AgPb2GaS4 (space group #31) by r²SCAN (remark: doubtful) -> hole effective mass (harmonic mean over directions) 0.770 m0
Mg4ZnSeTe4 (space group #8) by PBEsol+D4 -> electron effective mass m* 0.15 m0